Li₂MgZnP₂ [P4̄m2], (100) surface
functional: r2SCAN
ionization energy: 4.17 eV

Mn₂VS₄ [Imma]
functional: r2SCAN+rVV10
volume: 18.5 Å³/atom